- non-crystalline HfO2 with 6.7 surface OH groups per square nanometer, reaction O-H* + Hf(NMe2)4 → O-Hf(NMe2)3* + HNMe2 (Hf(NMe2)4 = tetrakis(dimethylamido)hafnium) at a full inhibitor layer of 1-hexyne (bound by BuCCH + OH* → C6H9* + H2O; 5.0 per nm²), less one molecule per cell,, at a gas pressure of 10 Pa, in a 1.19 nm² simulation cell: transition-state theory on ωB97M-V//r²SCAN+rVV10 (remark: not checked against measurements; a surface atom is drawn up, over an unknown barrier; an unconfirmed saddle; one patch of a glass that a learned potential made; the separated products may be too high; with estimated vibrations) log₁₀ of the net reaction rate per surface site (s⁻¹) at 150 °C, side reactions ignored -13.7, log₁₀ of the net reaction rate per surface site (s⁻¹) at 250 °C, side reactions ignored -12.1, log₁₀ of the net reaction rate per surface site (s⁻¹) at 350 °C, side reactions ignored -11.0
- Si(100)-(2×1):H with one H per dimer atom, reaction SnCl4 → SnCl3* + Cl*, at a gas pressure of 10 Pa, in a 1.18 nm² simulation cell: transition-state theory on optB88-vdW//r²SCAN+rVV10 (remark: r2SCAN+rVV10 missed its lab check on sticking probabilities; an approximate top, which may be no true saddle; the product can fall back, so it assumes a further step that takes 1 s; with estimated vibrations) log₁₀ of the net reaction rate per surface site (s⁻¹) at 150 °C, side reactions ignored -7.7, log₁₀ of the net reaction rate per surface site (s⁻¹) at 250 °C, side reactions ignored -6.1, log₁₀ of the net reaction rate per surface site (s⁻¹) at 350 °C, side reactions ignored -5.1, log₁₀ of the net reaction rate per surface site (s⁻¹) at 450 °C, side reactions ignored -5.6
- clean W(110) surface, reaction Hf(OiPr)4 → C12H27HfO4* + H* (by C-H scission; Hf(OiPr)4 = tetraisopropoxohafnium) at a full inhibitor layer of aniline (bound by aniline → C6H6N* + ½ H2; 2.7 per nm²), at a gas pressure of 10 Pa, in a 1.48 nm² simulation cell: transition-state theory on r²SCAN+rVV10 (remark: not checked against measurements; assumes that the H is carried off; with estimated vibrations) log₁₀ of the net reaction rate per surface site (s⁻¹) at 150 °C, side reactions ignored -4.5, log₁₀ of the net reaction rate per surface site (s⁻¹) at 250 °C, side reactions ignored -4.8, log₁₀ of the net reaction rate per surface site (s⁻¹) at 350 °C, side reactions ignored -5.1
- bare Ru(0001), reaction Hf(NMe2)4 → C8H23HfN4* + H* (by C-H scission; Hf(NMe2)4 = tetrakis(dimethylamido)hafnium) at a full inhibitor layer of octylphosphonic acid (bound by OctPO3H2 → PC8H18O3* + ½ H2; 5.7 per nm²), 1.57 nm² cell, gas at 10 Pa: transition-state theory on rev-vdW-DF2//r²SCAN+rVV10 (remark: not checked against measurements; a structure isn't fully relaxed; a surface atom is drawn up, over an unknown barrier; from a constrained structure, not a true saddle; the final products' energy is unknown; with estimated vibrations) log₁₀ of the net reaction rate per surface site (s⁻¹) at 150 °C, side reactions ignored -118.1, log₁₀ of the net reaction rate per surface site (s⁻¹) at 250 °C, side reactions ignored -96.8, log₁₀ of the net reaction rate per surface site (s⁻¹) at 350 °C, side reactions ignored -82.3
- clean Cu(111) surface, reaction Ru(chd)(CO)3 → Ru(chd)(CO)2* + CO* (Ru(chd)(CO)3 = tricarbonyl(1,3-cyclohexadiene)ruthenium) at a full inhibitor layer of butanethiol (bound by BuSH → C4H9S* + ½ H2; 6.1 per nm²), less one molecule per cell,, at a gas pressure of 10 Pa, in a 1.48 nm² simulation cell: transition-state theory on optB88-vdW//r²SCAN+rVV10 (remark: not checked against measurements; the product can fall back, so it assumes a further step that takes 1 s; with estimated vibrations) log₁₀ of the net reaction rate per surface site (s⁻¹) at 150 °C, side reactions ignored -39.8, log₁₀ of the net reaction rate per surface site (s⁻¹) at 250 °C, side reactions ignored -34.9, log₁₀ of the net reaction rate per surface site (s⁻¹) at 350 °C, side reactions ignored -31.6
- pristine cubic TaN(100), distorted, reaction C4H12NSi* + NH3 → C4H14N2Si + H* at a full inhibitor layer of bis(dimethylamino)dimethylsilane (bound by SiMe2(NMe2)2 → SiC4H12N* + C2H6N*; 1.3 per nm²), at a gas pressure of 10 Pa, in a 1.54 nm² simulation cell: transition-state theory on rev-vdW-DF2//r²SCAN+rVV10 (remark: r2SCAN+rVV10 missed its lab check on layers' densities and losses; a structure isn't fully relaxed; from a constrained structure, not a true saddle; its electronic state is in doubt; the ideal slab's distortion is peculiar to this cell; with estimated vibrations) log₁₀ of the net reaction rate per surface site (s⁻¹) at 150 °C, side reactions ignored -18.0, log₁₀ of the net reaction rate per surface site (s⁻¹) at 250 °C, side reactions ignored -14.0, log₁₀ of the net reaction rate per surface site (s⁻¹) at 350 °C, side reactions ignored -11.2, log₁₀ of the net reaction rate per surface site (s⁻¹) at 450 °C, side reactions ignored -9.2
- bare TiN(100) slab, reaction C2F3O2* + H2 → CF3COOH + H* at a full inhibitor layer of CF3COOH (bound by CF3COOH → C2O2F3* + ½ H2; 5.6 per nm²), at a gas pressure of 10 Pa, in a 1.78 nm² simulation cell: transition-state theory on rev-vdW-DF2//r²SCAN+rVV10 (remark: r2SCAN+rVV10 missed its lab check on layers' densities and losses; a higher saddle may lie on the way; the loss may only thin the layer) log₁₀ of the net reaction rate per surface site (s⁻¹) at 150 °C, side reactions ignored -23.0, log₁₀ of the net reaction rate per surface site (s⁻¹) at 250 °C, side reactions ignored -16.9, log₁₀ of the net reaction rate per surface site (s⁻¹) at 350 °C, side reactions ignored -12.8, log₁₀ of the net reaction rate per surface site (s⁻¹) at 450 °C, side reactions ignored -9.9
- non-crystalline SiO2 with 4.1 surface OH groups per square nanometer, reaction O-H* + Ru(EtCp)2 → O-Ru(EtCp)* + EtCpH (Ru(EtCp)2 = bis(ethylcyclopentadienyl)ruthenium) at a full inhibitor layer of trimethoxy(propyl)silane (bound by Si(nPr)(OMe)3 + H* → SiC5H13O2* + CH4O; 2.8 per nm²), less one molecule per cell,, at a gas pressure of 10 Pa, in a 1.45 nm² simulation cell: transition-state theory on r²SCAN+rVV10 (remark: not checked against measurements; one patch of a glass that a learned potential made; the slab has a lower form; with estimated vibrations) log₁₀ of the net reaction rate per surface site (s⁻¹) at 150 °C, side reactions ignored -22.5
- β-Si3N4(0001) with 6.0 OH and 6.0 NH per nm², carrying the product of Mo(cht)(CO)3 → Mo(cht)(CO)2* + CO, reaction Mo(cht)(CO)2* + H2 → MoH(CO)2(cht·H)*, at a gas pressure of 10 Pa, in a 1.50 nm² simulation cell: transition-state theory on optB88-vdW//r²SCAN+rVV10 (remark: not checked against measurements; an approximate top, which may be no true saddle; the precursor's own reaction is doubtful; the product can fall back, so it assumes a further step that takes 1 s; the slab has a lower form; with estimated vibrations) log₁₀ of the net reaction rate per surface site (s⁻¹) at 150 °C, side reactions ignored -23.2, log₁₀ of the net reaction rate per surface site (s⁻¹) at 250 °C, side reactions ignored -20.9, log₁₀ of the net reaction rate per surface site (s⁻¹) at 350 °C, side reactions ignored -19.4, log₁₀ of the net reaction rate per surface site (s⁻¹) at 450 °C, side reactions ignored -18.3
- Si0.5Ge0.5(100)-(2×1), with one H on each dimer atom, reaction Ge-H* + MoF6 → Ge-F* + MoHF5, 1.22 nm² cell, gas at 10 Pa: transition-state theory on HSE06-D3(BJ)//r²SCAN+rVV10 (remark: r2SCAN+rVV10 missed its lab check on sticking probabilities; a higher saddle may lie on the way; an electron probably moves on adsorption; its electronic state is in doubt; one random arrangement of the alloy; the path was followed in a higher electronic state; with estimated vibrations) log₁₀ of the net reaction rate per surface site (s⁻¹) at 150 °C, side reactions ignored -4.9, log₁₀ of the net reaction rate per surface site (s⁻¹) at 250 °C, side reactions ignored -3.9, log₁₀ of the net reaction rate per surface site (s⁻¹) at 350 °C, side reactions ignored -3.2, log₁₀ of the net reaction rate per surface site (s⁻¹) at 450 °C, side reactions ignored -2.7
- product state of O-H* + Ru(dmpd)2 → O-Ru(dmpd)* + Hdmpd on amorphous TiO2 with 4.1 OH per nm², reaction Ru(dmpd)* + H2 → RuH* + Hdmpd, at a gas pressure of 10 Pa, in a 1.46 nm² simulation cell: transition-state theory on optB88-vdW//r²SCAN+rVV10 (remark: not checked against measurements; one patch of a glass that a learned potential made; the precursor's own reaction is doubtful; the product can fall back, so it assumes a further step that takes 1 s; with estimated vibrations) log₁₀ of the net reaction rate per surface site (s⁻¹) at 150 °C, side reactions ignored -8.8, log₁₀ of the net reaction rate per surface site (s⁻¹) at 250 °C, side reactions ignored -9.4, log₁₀ of the net reaction rate per surface site (s⁻¹) at 350 °C, side reactions ignored -9.8, log₁₀ of the net reaction rate per surface site (s⁻¹) at 450 °C, side reactions ignored -10.0
- hydroxylated (0001) surface of hexagonal La2O3 with 10.0 OH groups per nm², reaction HfCl4 → HfCl3* + Cl* at a full inhibitor layer of aniline (bound by aniline + OH* → C6H6N* + H2O; 3.3 per nm²), less one molecule per cell,, at a gas pressure of 10 Pa, in a 1.20 nm² simulation cell: transition-state theory on rev-vdW-DF2//r²SCAN+rVV10 (remark: not checked against measurements; from a constrained structure, not a true saddle; other bonds change too; the inhibitors move aside, over an unknown barrier; the slab has a lower form; the surface has many forms, and lower ones may exist; with estimated vibrations) log₁₀ of the net reaction rate per surface site (s⁻¹) at 150 °C, side reactions ignored 4.1, log₁₀ of the net reaction rate per surface site (s⁻¹) at 250 °C, side reactions ignored 3.3, log₁₀ of the net reaction rate per surface site (s⁻¹) at 350 °C, side reactions ignored 0.6
- clean Pt(111) surface, reaction C5H4N* + H2 → pyridine + H* at a full inhibitor layer of pyridine (bound by pyridine → C5H4N* + ½ H2; 4.2 per nm²), at a gas pressure of 10 Pa, in a 1.67 nm² simulation cell: transition-state theory on optB88-vdW//r²SCAN+rVV10 (remark: r2SCAN+rVV10 missed its lab check on layers' densities and losses; the loss may only thin the layer) log₁₀ of the net reaction rate per surface site (s⁻¹) at 150 °C, side reactions ignored -3.2, log₁₀ of the net reaction rate per surface site (s⁻¹) at 250 °C, side reactions ignored -1.9, log₁₀ of the net reaction rate per surface site (s⁻¹) at 350 °C, side reactions ignored -1.1, log₁₀ of the net reaction rate per surface site (s⁻¹) at 450 °C, side reactions ignored -0.5
- clean Mo(110) surface, reaction [C5H14NSi]* + Ta(NtBu)(NMe2)3 → NMe2* + [C5H14NSi]Ta(NtBu)(NMe2)2* (Ta(NtBu)(NMe2)3 = (tert-butylimido)tris(dimethylamido)tantalum) at a full inhibitor layer of (dimethylamino)trimethylsilane (bound by SiMe3(NMe2) → SiC5H14N* + ½ H2; 2.0 per nm²), at a gas pressure of 10 Pa, in a 1.54 nm² simulation cell: transition-state theory on rev-vdW-DF2//r²SCAN+rVV10 (remark: not checked against measurements; an unconfirmed saddle; the product can fall back, so it assumes a further step that takes 1 s; with estimated vibrations) log₁₀ of the net reaction rate per surface site (s⁻¹) at 150 °C, side reactions ignored -25.3, log₁₀ of the net reaction rate per surface site (s⁻¹) at 250 °C, side reactions ignored -21.7, log₁₀ of the net reaction rate per surface site (s⁻¹) at 350 °C, side reactions ignored -20.4
- bare W-terminated (0001) WC, reaction Mo(CO)6 → Mo(CO)5* + CO*, at a gas pressure of 10 Pa, in a 0.88 nm² simulation cell: transition-state theory on optB88-vdW//r²SCAN+rVV10 (remark: r2SCAN+rVV10 missed its lab check on sticking probabilities; a lower path may exist; with estimated vibrations) log₁₀ of the net reaction rate per surface site (s⁻¹) at 150 °C, side reactions ignored -35.2, log₁₀ of the net reaction rate per surface site (s⁻¹) at 250 °C, side reactions ignored -25.8, log₁₀ of the net reaction rate per surface site (s⁻¹) at 350 °C, side reactions ignored -19.5, log₁₀ of the net reaction rate per surface site (s⁻¹) at 450 °C, side reactions ignored -14.9
- clean Co(0001) surface, reaction Si(nPr)(OMe)3 → C6H15O3Si* + H* (by C-H scission; Si(nPr)(OMe)3 = trimethoxy(propyl)silane), at a gas pressure of 10 Pa, in a 1.47 nm² simulation cell: transition-state theory on rev-vdW-DF2//r²SCAN+rVV10 (remark: this method missed its lab check on sticking probabilities; assumes that the H is carried off) log₁₀ of the net reaction rate per surface site (s⁻¹) at 150 °C, side reactions ignored 2.3, log₁₀ of the net reaction rate per surface site (s⁻¹) at 250 °C, side reactions ignored 1.2, log₁₀ of the net reaction rate per surface site (s⁻¹) at 350 °C, side reactions ignored 0.5, log₁₀ of the net reaction rate per surface site (s⁻¹) at 450 °C, side reactions ignored 0.1
- bare C54-TiSi2(001), reaction HfCl4 → HfCl3* + Cl* at a full inhibitor layer of pyridine (bound by pyridine → C5H4N* + H*; 3.8 per nm²), less one molecule per cell,, 1.57 nm² cell, gas at 10 Pa: transition-state theory on optB88-vdW//r²SCAN+rVV10 (remark: not checked against measurements; a higher saddle may lie on the way; the product can fall back, so it assumes a further step that takes 1 s; the slab has a lower form; with estimated vibrations) log₁₀ of the net reaction rate per surface site (s⁻¹) at 150 °C, side reactions ignored -17.5, log₁₀ of the net reaction rate per surface site (s⁻¹) at 250 °C, side reactions ignored -14.2, log₁₀ of the net reaction rate per surface site (s⁻¹) at 350 °C, side reactions ignored -11.9
- hydroxylated monoclinic ZrO2(-111) with 4.5 bridging OH nm⁻², reaction Ru(tmm)(CO)3 → Ru(tmm)(CO)2* + CO (Ru(tmm)(CO)3 = tricarbonyl(trimethylenemethane)ruthenium) at a full inhibitor layer of ethanol (bound by EtOH + OH* → C2H5O* + H2O; 4.5 per nm²), at a gas pressure of 10 Pa, in a 1.33 nm² simulation cell: transition-state theory on rev-vdW-DF2//r²SCAN+rVV10 (remark: not checked against measurements; a higher saddle may lie on the way; from a constrained structure, not a true saddle; other bonds change too; the constraint may raise the top; with estimated vibrations) log₁₀ of the net reaction rate per surface site (s⁻¹) at 150 °C, side reactions ignored -38.4, log₁₀ of the net reaction rate per surface site (s⁻¹) at 250 °C, side reactions ignored -31.2, log₁₀ of the net reaction rate per surface site (s⁻¹) at 350 °C, side reactions ignored -26.3
- amorphous Al2O3 surface with an OH density of 7.2 nm⁻² and chemisorbed O-Ru(EtCp)* formed when Ru(EtCp)(dmpd) reacts at O-H* and releases Hdmpd, reaction Ru(EtCp)* + H2 → RuH(EtCp)* + H* (with that H on an atom that held the fragment), at a gas pressure of 10 Pa, in a 1.11 nm² simulation cell: transition-state theory on rev-vdW-DF2//r²SCAN+rVV10 (remark: not checked against measurements; a bond of the adsorbed molecule is much longer than in the gas; one patch of a glass that a learned potential made; the product can fall back, so it assumes a further step that takes 1 s; the slab has a lower form) log₁₀ of the net reaction rate per surface site (s⁻¹) at 150 °C, side reactions ignored -14.8, log₁₀ of the net reaction rate per surface site (s⁻¹) at 250 °C, side reactions ignored -14.0, log₁₀ of the net reaction rate per surface site (s⁻¹) at 350 °C, side reactions ignored -13.5, log₁₀ of the net reaction rate per surface site (s⁻¹) at 450 °C, side reactions ignored -13.1